DFT results

trigonal ordered CdSe0.8S0.2 (space group P3m1) by r2SCAN+rVV10 -> theoretical electronic band gap 1.07 eV